DFT results

hexagonal HfRuGa (space group P-62m) | DFT (r2SCAN) | volume-specific absorption cross-section σ<sub>abs</sub>/V of a small sphere in H₂O (400–700 nm) 10 μm²/μm³ | volume-specific absorption cross-section σ<sub>abs</sub>/V of a small sphere in H₂O (700–1350 nm) 5.9 μm²/μm³
WBe22 (space group Fd-3m) | DFT (r2SCAN) | volume-specific absorption cross-section σ<sub>abs</sub>/V of a small sphere in H₂O (400–700 nm) 13 μm²/μm³ | volume-specific absorption cross-section σ<sub>abs</sub>/V of a small sphere in H₂O (700–1350 nm) 4.4 μm²/μm³
orthorhombic MgZrSb<sub>2</sub> (space group Imm2) | r2SCAN+rVV10 | volume-specific absorption cross-section σ<sub>abs</sub>/V of a small sphere in H₂O (400–700 nm) 16 μm²/μm³ | volume-specific absorption cross-section σ<sub>abs</sub>/V of a small sphere in H₂O (700–1350 nm) 5.2 μm²/μm³
trigonal LaPt<sub>2</sub>ZnGa<sub>2</sub> (space group P-3m1) | DFT (r2SCAN) | volume-specific absorption cross-section σ<sub>abs</sub>/V of a small sphere in H₂O (400–700 nm) 21 μm²/μm³ | volume-specific absorption cross-section σ<sub>abs</sub>/V of a small sphere in H₂O (700–1350 nm) 4.3 μm²/μm³
tetragonal Hf<sub>2</sub>Al (space group I4/mcm) | DFT (r2SCAN) | volume-specific absorption cross-section σ<sub>abs</sub>/V of a small sphere in H₂O (400–700 nm) 16 μm²/μm³ | volume-specific absorption cross-section σ<sub>abs</sub>/V of a small sphere in H₂O (700–1350 nm) 6.9 μm²/μm³
tetragonal MgSc<sub>4</sub>Se<sub>5</sub> (space group I4/m) | DFT (r2SCAN) | volume-specific absorption cross-section σ<sub>abs</sub>/V of a small sphere in H₂O (400–700 nm) 26 μm²/μm³ | volume-specific absorption cross-section σ<sub>abs</sub>/V of a small sphere in H₂O (700–1350 nm) 17 μm²/μm³
CaAgAu2 (space group P4/mmm) | DFT (r2SCAN) | volume-specific absorption cross-section σ<sub>abs</sub>/V of a small sphere in H₂O (400–700 nm) 30 μm²/μm³ | volume-specific absorption cross-section σ<sub>abs</sub>/V of a small sphere in H₂O (700–1350 nm) 5.1 μm²/μm³
MoRh2Pd (space group Pmmn) | DFT (r2SCAN) | volume-specific absorption cross-section σ<sub>abs</sub>/V of a small sphere in H₂O (400–700 nm) 6.1 μm²/μm³ | volume-specific absorption cross-section σ<sub>abs</sub>/V of a small sphere in H₂O (700–1350 nm) 2.6 μm²/μm³
orthorhombic La<sub>2</sub>Ni<sub>2</sub>Zn (space group Immm) | DFT (r2SCAN) | volume-specific absorption cross-section σ<sub>abs</sub>/V of a small sphere in H₂O (400–700 nm) 14 μm²/μm³ | volume-specific absorption cross-section σ<sub>abs</sub>/V of a small sphere in H₂O (700–1350 nm) 4.6 μm²/μm³
tetragonal Ba<sub>2</sub>Ag<sub>4</sub>Sn<sub>3</sub>Ge (space group P-4m2) | DFT (r2SCAN) | volume-specific absorption cross-section σ<sub>abs</sub>/V of a small sphere in H₂O (400–700 nm) 27 μm²/μm³ | volume-specific absorption cross-section σ<sub>abs</sub>/V of a small sphere in H₂O (700–1350 nm) 6.3 μm²/μm³
tetragonal Zr<sub>2</sub>MnRh (space group P4/mmm) | DFT (r2SCAN) | volume-specific absorption cross-section σ<sub>abs</sub>/V of a small sphere in H₂O (400–700 nm) 18 μm²/μm³ | volume-specific absorption cross-section σ<sub>abs</sub>/V of a small sphere in H₂O (700–1350 nm) 5.1 μm²/μm³
Pt8Si2B (space group C2/m) | DFT (r2SCAN) | volume-specific absorption cross-section σ<sub>abs</sub>/V of a small sphere in H₂O (400–700 nm) 16 μm²/μm³ | volume-specific absorption cross-section σ<sub>abs</sub>/V of a small sphere in H₂O (700–1350 nm) 4.8 μm²/μm³